Computed values

Task: estimate the r2SCAN ΔSCF on r2SCAN+rVV10 geometries result for a C atom (in C8H13HfO; bonded to 3 H and O) of the adsorbed product of the step O-H* + Hf(MeCp)2Me(OMe) → O-Hf(MeCp)Me(OMe)* + MeCpH on silanol-terminated SiO₂ (α-cristobalite, (101) face) with 4.9 single ≡Si–OH sites per nm² (0.61 nm⁻² coverage) (remark: its lab check passed, but had no case like this; the product may have lower forms).
Answer: C 1s binding energy (referenced to the vacuum level of the adsorbate-free surface, calibrated to one measured line) 291.92 eV

Task: estimate the LAK on r2SCAN geometries result for an O atom (bonded to 1 In and 2 Ga; to 2 In, 1 Ga and 1 Zn without the defect; 2.85 Å from the defect) at an O vacancy holding two H (charge +2; as one H on metal and a hydroxyl; the missing O was bonded to 2 In and 2 Zn; nearest metals Zn at 1.9 Å, Zn at 2.0 Å, In at 2.3 Å, In at 2.7 Å and Ga at 3.5 Å) in amorphous InGaZnO₄ with a low mass density of 5.24 g cm⁻³ (remark: such values missed their lab check; a learned potential made the glass).
Answer: ¹⁷O quadrupole coupling constant (C_Q) 5.46 MHz